First-principles data

| formula | symmetry | case | method | remark | result |
|---|---|---|---|---|---|
| MgHg3S2Se2 | R-3m | - | GGA-PBEsol | - | formation energy -0.40 eV per atom |
| AuSi4Sb2 | C2/m | -1% biaxial strain parallel to (001) | PET-OMAD-S (machine-learned potential) | - | energy difference ΔE with respect to the unstrained lattice 1.889 meV/atom; mean biaxial stress (tension positive) -1.402 GPa |
| PbZrMg2O6 | R3 | - | GGA-PBEsol | - | cell volume per atom 11.8 Å³/atom |
| Pt2TiSe3Te3 | P3m1 | - | rVV10 | - | lowest ω_opt(Γ) (< 0 if imaginary) 25.71 cm^-1 |
| C4H6N2S2Sn | Pmmn | at 4 GPa | r²SCAN+D3(BJ) | - | average electron effective mass 0.83 m0 |
| SnNiIrZr | R3m | - | PBEsol+DMFT | - | largest screened d-shell local moment in the paramagnetic phase 0.179 μ_B; largest unscreened (instantaneous) d-shell local moment 0.974 μ_B; mass enhancement m*/m 1.314 |
| SnGeSe2 | C2 | - | r²SCAN | - | cell volume per atom 25.8 Å³/atom |
| FeRb3H6 | Fm-3m | - | B1WC | - | largest local magnetic moment (spin contribution) 1.162 μ_B |
| PbRb2I4 | C2/m | - | r²SCAN | - | average electron effective mass 0.54 m0 |
| K6OSe2 | P-3m1 | [1-100], [0001] shear strain component = +3% | DSH | - | photon energy at which the absorption coefficient reaches 10 μm⁻¹ 4.688 eV; optical reflectance for 589 nm light 8.232 %; real refractive index (589 nm) 1.805; 589 nm extinction coefficient 0.000; real refractive index (193 nm) 2.574; 193 nm extinction coefficient 0.514 |
| CuFe7 | Fm-3m | - | r²SCAN | doubtful: the average over energy may be far from the value at the Fermi level itself, and can even change the other way | density of electronic states g(E) within roughly 0.2 eV on either side of the Fermi level 0.839 states/eV per atom |
| Al3Mo2 | I4/mmm | -1.2% biaxial strain parallel to (001) | GGA-PBEsol | - | density of electronic states g(E) within roughly 0.2 eV on either side of the Fermi level 0.571 states/eV per atom; energy difference ΔE with respect to the unstrained lattice 3.448 meV/atom; mean biaxial stress (tension positive) -2.676 GPa |